[r2SCAN+rVV10] C₁₄H₁₆CuF₆N₈O₆S₂ in P-1: net magnetic moment = 0.0 μB per atom
[DFT-r2SCAN] Sr₃LaMg₄ in P4/mmm: net magnetic moment = 0.1 μB per atom